Simulation summary

Q: What does r2SCAN meta-GGA give for Sc2Ti3Sn4 in #14?
A: The field gradient Vzz (Sc) is 1.15 ×10²¹ V/m², the field gradient's asymmetry (Sc) is 0.85, the quadrupole coupling size (Sc) is 6.10 MHz and the highest NQR line (Sc) is 1.21 MHz.

Q: What does r2SCAN meta-GGA give for Y3RhPt2In2Sn in #38?
A: The colour CIELAB (L*) is 75, the colour CIELAB (a*) is -1, the colour CIELAB (b*) is -1 and the colour CIELAB (C*) is 1.

Q: What does r2SCAN meta-GGA give for CoPdPt3 in #12?
A: The shear modulus is 82.9 GPa, the Young's modulus is 222 GPa, the Poisson ratio is 0.34, the density is 17.1 g/cm³, the hydrostatic bulk modulus is 228 GPa and the universal anisotropy index is 0.57.

Task: estimate the r2SCAN meta-GGA result for TaNbIrPd in Pmmm.
Answer: mean Bader basin volume (Ta) 13.8 Å³, mean Bader basin volume (Nb) 13.3 Å³, mean Bader basin volume (Ir) 19.9 Å³ and mean Bader basin volume (Pd) 16.6 Å³